With optB88-vdW, we obtain for a (001) surface slab of Ti4CSb2 (about 14 Å thick (on the ordered crystal's own axes)) a work function φ of 3.80 eV.
Calculations on Mg2LaPt2 (100) in I4/mmm (8.1 Å film) with N12 yield a work function φ of 3.23 eV.
Calculations on MgTi2Nb (110) in P4/mmm (9.3 Å film) with r2SCAN+SOC yield a work function φ of 4.27 eV.
Calculations on the (001) surface of Ba3Pd3Cu in C2/m (14.9 Å film) with GGA-PBEsol yield a work function φ of 2.57 eV.
With r²SCAN, we obtain for WFe2Al (110) in P4/mmm (4.0 Å film) a work function φ of 4.54 eV.
Calculations on the (110) surface of Fe2CoAl in F-43m (4.0 Å film) with HISS (remark: doubtful: the cells may be in different spin or electronic states, so their differences needn't come from the stated change) yield a work function φ of 4.35 eV.
Calculations on MgRuRhSi (110) in F-43m (12.6 Å film) with LDA yield a work function φ of 4.64 eV.
With r²SCAN, we obtain for HfCoSi (100) in P4/nmm (7.4 Å film) a work function φ of 4.11 eV.
Calculations on the (10-10) surface of TlAlMo2O8 in P-3m1 (4.8 Å film) with GGA-PBEsol yield a work function φ of 4.65 eV.
With optPBE-vdW, we obtain for the (001) surface of TiTa2W4 in C2/m (14.2 Å film) a work function φ of 4.26 eV.
Calculations on a (10-10) surface slab of CaSn2 (about 12 Å thick, with Ga for the outermost Sn) with GGA-PBEsol yield a work function φ of 4.03 eV.
With HSE06, we obtain for the (10-10) surface of LuCuAl in P-62m (12.1 Å film) a work function φ of 3.40 eV.
Calculations on AuSn5P4 (100) in I4/mmm (3.9 Å film) with GGA-PBEsol yield a work function φ of 4.69 eV.
Calculations on a (111) surface slab of Ir6Al2B (about 9 Å thick (on the ordered crystal's own axes), with In for the outermost Al) with HSEsol yield a work function φ of 5.22 eV.
With HSE06, we obtain for the (110) surface of Ir2ZnGa in P4/mmm (6.4 Å film) a work function φ of 4.90 eV.
With GGA-PBEsol, we obtain for the (100) surface of Au2Cu13 in P-1 (10.7 Å film) a work function φ of 4.59 eV.
With LDA, we obtain for Mg8In3 (110) in C2/m (8.1 Å film) a work function φ of 3.10 eV.
Calculations on Y4SiSe3 (100) in I4/mmm (14.3 Å film) with r2SCAN+SOC yield a work function φ of 2.82 eV.
Calculations on SrCa2Zn2 (100) in I4/mmm (9.8 Å film) with GGA-PBEsol yield a work function φ of 2.80 eV.
Calculations on W2Fe3P (10-10) in P63/mmc (4.1 Å film) with HSE06 yield a work function φ of 4.78 eV.
With HSE12+SOC, we obtain for a (010) film of OsTe2 (about 13 Å thick, with S for the outermost Te) (remark: doubtful: this k-mesh is coarse for a metal) a work function φ of 4.80 eV.
With LDA, we obtain for Y2Ta2C3 (001) in C2/m (5.4 Å film) a work function φ of 4.10 eV.
Calculations on ZrCuGa (11-20) in P-6m2 (8.3 Å film) with HISS (remark: doubtful: the cells may differ in a second way, such as a distortion that only some of them made, so their differences needn't come from the stated change) yield a work function φ of 4.39 eV.
Calculations on Ag5Al4 (110) in I4/mmm (12.3 Å film) with HSE06 yield a work function φ of 4.42 eV.
Calculations on TiSn2 (010) in Fddd (7.3 Å film) with GAM yield a work function φ of 3.86 eV.
Calculations on Pd6CuAl2 (001) in Fmmm (12.1 Å film) with GGA-PBEsol yield a work function φ of 4.84 eV.
With GGA-PBEsol, we obtain for Ag4Zn5 (100) in I4/mmm (8.2 Å film) a work function φ of 4.22 eV.
With LDA, we obtain for the (11-20) surface of YNbN2 in P63/mmc (6.3 Å film) a work function φ of 2.57 eV.
With r²SCAN, we obtain for PdSnS (010) in Pca21 (6.1 Å film) a work function φ of 4.02 eV.
With HSE12, we obtain for PdHg (110) in P213 (11.0 Å film) a work function φ of 4.40 eV.
With vdW-DF2, we obtain for the (100) surface of Nb2PdSi2 in P4/mbm (9.6 Å film) a work function φ of 4.13 eV.
Calculations on HfOsAs (10-10) in P-62m (5.6 Å film) with r²SCAN yield a work function φ of 4.08 eV.